Calculated properties

[HSE06] m-ZrO2, Ir replacing Zr (IrZr), total spin moment of 1 μB in the 0 charge state and 0 μB in the -1 charge state: (0/−) charge transition level above the VBM = 2.60 eV, (0/−) charge transition level below the CBM = 2.69 eV
[r²SCAN on an unrelaxed geometry taken from a crystal] gaseous FeMn(acac)3(hfac)2, from the solid, SG P-1, 2 formula units in the primitive cell, crystallographic disorder modelled as ordered: energy of S = 3 above S = 5 = 72 kJ/mol, energy of the broken-symmetry S = 2 state relative to the S = 5 state = 73.0 kJ/mol, energy of S = 4 above S = 5 = 74 kJ/mol, energy of the broken-symmetry S = 0 state relative to the S = 5 state = 270.0 kJ/mol, energy of S = 1 above S = 5 = 274 kJ/mol, energy of S = 0 above S = 5 = 439 kJ/mol
[r²SCAN+rVV10] Ca-doped Sr4Ti3O10 (Ruddlesden-Popper phase, 2 Sr replaced per 2 formula units), lowest arrangement found, stress-free, space group Pc, the ideal Ruddlesden-Popper cell's axes a ≤ b (remark: this method missed its lab check; the Ruddlesden-Popper cell can't hold tilts that may lower it; the cell is polar, so this may be a frozen ferroelectric's response): ω_soft (E ∥ a) = 88 cm-1, polar soft-mode frequency ω_SM along b = 88 cm-1, soft-mode frequency along the c axis = 224 cm-1, relative contribution of the soft mode to the lattice dielectric constant along a = 0.13, b-axis soft-mode contribution normalized to the b-axis ionic dielectric constant = 0.13, fraction of the c-axis ionic permittivity due to the soft mode = 0.13
[RPBE ΔSCF on r²SCAN+rVV10 geometries] bare NiSi(010), in the setting Pnma, whose b is the shortest axis, surface Si atom (bonded to 4 Ni and Si, and to Pt of the adsorbate; 0.1 Å above the adsorbate-free surface's top heavy atom) beside reacted Pt(MeCp)Me3 (split into C2H6Pt (on Ni and Si), C6H7 (on Ni and Si) and CH3 (on Si)), coverage 0.89 per nm² (remark: its lab check passed, but had no case like this; the thin slab distorts; the surface is metastable, as it has a lower form; other products may be lower): Si 2p3/2 binding energy (referenced to the Fermi level, calibrated to one measured line) = 99.09 eV, Si 2p3/2 BE shift from the substrate signal = -0.59 eV
[r²SCAN-D4//ωB97X-D3(BJ)] gas-phase abstraction from Ta(CH3)3Cl2 by atomic oxygen to form Ta(CH2)(CH3)2Cl2 and OH (remark: the same calculation in ωB97M-V missed its lab check on activation energies; the saddle lies below the separated products): activation enthalpy at 298 K relative to the separated reactants on the triplet surface = -172.5 kJ/mol
[r²SCAN on r²SCAN+rVV10 geometries] bare Co(0001) slab, C atom (bonded to 2 H and 2 C; one of 2 alike) of intact adsorbed (benzene)(1,3-cyclohexadiene)ruthenium, adsorbate coverage of 1.19 per nm² (remark: partly dissociated, with a bond stretched by over 18%; the hole is probably overscreened in this small cell; a charge-transfer final state, so the main line may lie higher): Bader charge on C in the core-hole state, including the charge of the hole = -1.03 e, Bader electron gain ΔN of the adsorbate in response to core ionization (overestimates the transferred charge) = 0.78
[LAK on r²SCAN geometries] Ga2O3 (amorphous), 108 O atoms, pristine, quenched model 8 (remark: such values missed their lab check; a learned potential made the glass): average magnitude of the ¹⁷O quadrupole coupling constant C_Q over all O atoms = 4.82 MHz, mean oxygen-17 quadrupolar coupling magnitude C_Q for the 102 atoms with 3 metal nearest neighbours = 4.91 MHz, mean oxygen-17 quadrupolar coupling magnitude C_Q for the 5 atoms with 4 metal nearest neighbours = 2.82 MHz
[r²SCAN+rVV10] 2H-MoSe2, Au replacing Mo (AuMo): QTAIM charge of the Au atom with the defect in the +1 charge state = 0.03 e, QTAIM charge of the Au atom with the defect in the 0 charge state = 0.03 e, QTAIM charge of the Au atom with the defect in the -1 charge state = 0.04 e
[r²SCAN+rVV10 on rescaled PBEsol geometries] TiN (space group Fm-3m), densely packed B-step with triangular microfacets on the Ti termination of the (111) surface, (553) vicinal surface, unreconstructed, single-layer step, terrace 11.2 Å, lowest-energy edge termination in PBEsol at midway chemical potentials, lowest-coordinated atom Ti with 3 neighbours, nonstoichiometric with +0.67 N per period w.r.t. bulk and terraces (remark: run without spin, though a magnetic state lies lower; such dipoles came out smaller than the few measured ones): step dipole per period along the edge (positive values lower the work function) = 0.439 D
[r²SCAN ΔSCF] TiN(001)/amorphous Al2O3/TiN(001), N atom (bonded to 6 Ti at 2.10 to 2.12 Å; 3.0 Å from the defect's centre; 2.1 Å into the electrode from the electrode's other outer plane) at O on N's site (4.2 Å into the electrode from the electrode's outer plane) in a stack (remark: atoms' shifts narrowly missed their lab check; one small model of the interface; the stack has a lower, rebuilt form): defect-induced shift in the N 1s binding energy of the same atom = 0.10 eV
[r²SCAN ΔSCF on r²SCAN+rVV10 geometries] bare W(110) slab, W atom (in F4W; bonded to 4 F, and to W of the surface) of the adsorbed product of the step WF5* → WF4* + F* (earlier: WF6 dissociates at its bond to F), adsorbate coverage of 0.88 per nm² (remark: its lab check passed, but had no case like this; the product may have lower forms; less sure for a transition metal in a compound): W 4f7/2 binding energy (referenced to the Fermi level, calibrated to one measured line) = 32.91 eV, W 4f7/2 BE shift from the substrate signal = 1.52 eV, W 4f7/2 initial-state shift vs. the substrate line = 1.92 eV, final-state relaxation term in BE(W 4f7/2) − BE(substrate W 4f7/2) = -0.40 eV
[HSE06 on r²SCAN geometries] non-crystalline Ga-Zn oxide of metal composition Ga:Zn = 2:1, O atom (bonded to 2 Ga and 1 Zn; 2.82 Å from the defect) at interstitial H (charge -1; as H on metal; nearest metals Ga at 1.6 Å, Zn at 1.8 Å, Ga at 3.0 Å, Ga at 3.1 Å and Ga at 3.2 Å) (remark: such values missed their lab check; a learned potential made the glass; usually not the lowest form at this charge; includes a lasting rearrangement of the glass): oxygen-17 quadrupolar coupling C_Q = 5.67 MHz
[harmonic transition-state theory on rev-vdW-DF2] SiI3OCH3(ads) → SiI2OCH3(ads) + I(ads) on HfSi(210) (Si termination, b < c < a setting) (remark: this method missed its lab check on barriers; it probably has a faster way to split): log10(k_rev/s⁻¹) at 300 °C, per site at unit coverages = 4.9, log10 of the reaction probability per incident gas molecule at 300 °C = 0.0
[r²SCAN] amorphous multicomponent oxide with In, Ga and Zn cations in a mole ratio of 1:4:1, 15 O atoms (those within 4 Å of the defect) at an O vacancy (charge 0; the missing O was bonded to 1 In and 2 Ga; nearest metals Ga at 1.3 Å, In at 1.9 Å, Ga at 2.0 Å, Zn at 3.3 Å and Ga at 3.4 Å) (remark: not checked against measurements; a learned potential made the glass): site-averaged initial-state O 1s CLBE shift relative to the same sites without the defect = 0.05 eV
[DD-PBE0] F on O's site in amorphous Ga-Zn oxide (Ga:Zn = 5:1), at an O site originally bonded to Ga at 1.84 Å, Ga at 1.86 Å, Zn at 2.03 Å (remark: a learned potential made the glass; not checked against measurements; one site in one model; one of its charges may have a lower form; the ion has left its site, so it's more like an interstitial near a neutral vacancy; it settled at another place or with other bonds): (+/−) charge transition level below the CBM = 0.59 eV
[RPBE//rev-vdW-DF2] SiH2I2 adsorbed on Co/Si-terminated CoSi(100) precovered with 20.5 Co per nm², 1.17 nm² cell (remark: the same calculation in rev-vdW-DF2 missed its lab check on clean surfaces; an adsorbed state may be short-lived; it may split as it lands): ΔE_ads (negative for stable adsorption) = -0.10 eV
[PBEsol on HSE06 geometries] quartz (SiO2) (space group P3221), pair made of C replacing O and S replacing O (CO–SO), charge +1, spin 1/2, about C1 symmetry, nucleus: Si with 3 O at 1.58 to 1.60 Å and 1 S at 2.27 Å, 3.61 Å from the atom with the most spin (remark: the isotropic part lacks core polarization): ²⁹Si a_iso = -84.5 MHz, b(²⁹Si) (A∥ = a + 2b) = -6.10 MHz
[DD-r²SCAN + one-dimensional multiphonon theory with HSE06 coupling] C (space group Fd-3m), substitutional Cl dopant (ClC), total spin moment of 2 μB in the +1 charge state and 3 μB in the 0 charge state (remark: the spin is unsure; from an extrapolated curve; other routes probably dominate; such values missed their lab check badly, and real capture can be far faster): direct multiphonon electron capture cross-section at 300 K, charge state +1 = 3.9e-23 cm²
[r²SCAN+rVV10] amorphous phase of Na2Si2O5, one triplet O2 molecule, at one cell's bottleneck, in a ring of 4 Na, 2 Si and 6 O atoms, centred 1.42 Å from the nearest atom of the undisturbed glass, closest contact O to O 2.56 Å, at the transition state (remark: a learned potential made the glass; bonds of the glass change; the search can miss sites where the gas takes an electron or reacts): molecular Bader charge = -0.07 e, spin moment on the molecule normalized to the free-molecule value = 0.97, internuclear distance of the molecule's bond = 1.224 Å, maximum displacement d_max of any glass atom = 1.77 Å, ΔE_strain of the amorphous host = 0.81 eV
[rev-vdW-DF2 with HSE06 band edges] Zn3MgSe4 (space group P-43m), vanadium replacing Zn, ordered structure, atoms exchanged with the bulk elements (remark: not checked against measurements): defect formation energy E^f for a mid-gap Fermi level = 1.03 eV, stable charge state q at midgap E_F = 1 e
[one-shot HSE06 on r²SCAN+rVV10 orbitals and geometries] a free-standing (01-12) film of 8 cation layers cut from α (corundum, R-3c) Al2O3, indexed on a 4.8 × 4.8 × 13.0 Å cell, with 1 × (3 O replaced by 2 N) on each face per 24 Å² cell (remark: this method missed its lab check; the k-mesh can miss a band edge): ionisation energy I from bulk E_v (mean of top and bottom faces) = 8.27 eV
[r²SCAN-D4/SMD//B3LYP-D4] Zr–O bond cleavage in Zr(OH)F2-OZr(OH)3 (a cluster model of ZrO2) by H2O2 in aqueous solution with the reagent's O–O bond left intact, 3 additional explicit waters, etchant concentration 1 mol/L, via initial coordination of the entering group to the metal (remark: this method missed its lab check; includes the metal's uptake of water; the metal may hold too few waters; forms with a further bridge, which can be much lower, were left out): ΔG of the reactant complex vs. separated reactants (25 °C) = -81.4 kJ/mol, Gibbs free energy change at 25 °C from the separated reactants to transition state 1 (Zr-O bond-forming step) = -66.1 kJ/mol, ΔG of the first intermediate (bond unbroken, new non-aqua ligand on the metal) vs. separated reactants at 25 °C = -91.7 kJ/mol, Gibbs free energy change at 25 °C from the separated reactants to the second intermediate, with the bond intact and a new non-water ligand on the metal center = -114.2 kJ/mol, free energy at 25 °C of the third activated complex (2 hydrogen transfers) with the separated reactants taken as zero = -72.2 kJ/mol, relative Gibbs energy of IM3 (bond unbroken, new non-aqua ligand on the metal center, separated reactants = 0, 25 °C) = -126.8 kJ/mol
[HSE06] Si2CN4 (space group Aea2), Ru on C's site: closest ruthenium–nitrogen distance, charge state +2 = 1.67 Å, off-center displacement of Ru (charge state +2) = 1.12 Å, closest ruthenium–nitrogen distance, charge state +1 = 1.67 Å, off-center displacement of Ru (charge state +1) = 1.02 Å, closest ruthenium–nitrogen distance, charge state 0 = 1.72 Å, off-center displacement of Ru (charge state 0) = 1.15 Å
[HISS] vacant O site near the boundary between non-crystalline HfO2 and non-crystalline SiO2, 1.3 Å into the amorphous HfO2 from interface 2, total charge 0, reaction: the O vacancy + H2 → 2 H on its cations (remark: one path at one site in one model; not checked against measurements): forward reaction barrier = 0.22 eV, reverse barrier = 2.59 eV, ΔE = E_final − E_initial = -2.37 eV
[PBEsol on HSE06 geometries] HfO2 (space group Pca21), Sr on Hf's site next to interstitial H, charge 0, spin 1/2, about C1 symmetry, nucleus: H with 1 O at 0.97 Å, 1 Sr at 2.41 Å and 1 Hf at 2.48 Å, part of the defect, 3.54 Å from the atom with the most spin (remark: this charge is never the stable one; the electron may be partly the host's own): A_iso(¹H) = -0.03 MHz, axial component b of the ¹H hyperfine tensor (with A∥ = a + 2b) = 1.08 MHz, net spin within the atom's Voronoi cell = 0.000 electrons
[ωB97X-D3(BJ)] gaseous Hf(GeH3)(NMe2)3⁺, doublet, cation of: tris(dimethylamido)(germyl)hafnium: ZPE = 7.376 eV
[r²SCAN+rVV10] hydroxylated MgO(111) (13.1 bridging OH nm⁻²), etch step *Mg + *OH + HF(g) + NH3(g) → *Mg-F + H2O(g) + NH3(g) (HF turning OH into H2O, with NH3 as the proton's relay), periodic slab with a lateral area of 0.91 nm² (remark: not checked against measurements): co-adsorption energy of the two reactant molecules (negative if bound) = -1.25 eV, E(separated products) − E(separated reactants) at the best site found = -0.94 eV
[r²SCAN ΔSCF] 4H-SiC (space group P63mc), pair made of Cl replacing C and Si on the C site (ClC–SiC), 4H polytype, charge +1, on the C site with 4 Si at 1.88 to 1.90 Å and the C site with 4 Si at 1.89 Å, atom: Cl with 4 Si at 2.23 to 2.65 Å, part of the defect (remark: such values missed their lab check, which had only other elements): Cl 2p core-level shift with respect to Cl_C in the +3 charge state = -1.21 eV, initial-state contribution to the Cl 2p core-level shift relative to substitutional Cl on the C site in charge state +3 = -1.18 eV, final-state contribution to the Cl 2p core-level shift relative to Cl on the C site in charge state +3 = -0.03 eV
[r²SCAN] amorphous In-Ga-Zn oxide (In:Ga:Zn = 5:1:6), Zn atom (bonded to 4 O; 3.75 Å from the defect) at an O vacancy with one H 2.7 Å away (charge -1; as H on metal; the missing O was bonded to 2 In and 2 Zn; the metals nearest to the vacant site are In at 1.7 Å, Zn at 1.9 Å, In at 2.0 Å, Zn at 2.7 Å and Ga at 3.6 Å) (remark: such values missed their lab check; a learned potential made the glass; it may ionize in a larger cell; metals trap two of the electrons, and in HSE06 such forms are almost never as stable as charge +1): ⁶⁷Zn quadrupole coupling C_Q (eQV_zz/h) = 17.0 MHz, EFG tensor asymmetry = 0.67
[r²SCAN+rVV10] shorted metal-ferroelectric-metal structure of Pca2_1 ZrO2(111) with Ru(0001) as top and bottom electrodes, 6 cation planes thick, hcp Ru strained to fit the film, abrupt single-domain model, polarization counted from cubic fluorite, with 1/2 O added and 1/2 H added for each outermost cation at its top interface, polarized toward the top interface (remark: not checked against measurements; includes any change in the interface's reconstruction): ΔE_OH relative to the stoichiometric interface, O2 and H2 references at 0 K, uncorrected = -3.48 eV per OH added
[r²SCAN+rVV10//rev-vdW-DF2] CCCH2O(ads) → CCCHO(ads) + H(ads) on the Ir(100) surface (remark: the same calculation in rev-vdW-DF2 missed its lab check): activation energy from the adsorbed reactant = 0.89 eV
[r²SCAN] wurtzite AlN (space group P63mc), pair made of Be replacing Al and Si replacing Al (BeAl–SiAl), charge +1, Cs symmetry, atom: the defect's Be, with 3 N as neighbours: maximum eigenvalue of the atom's 3×3 on-site Hessian block (all other atoms frozen) = 14.8 eV/Å², on-site force constant along the intermediate principal axis (all other atoms fixed) = 11.6 eV/Å², on-site IFC (softest axis, other atoms fixed) = 6.89 eV/Å²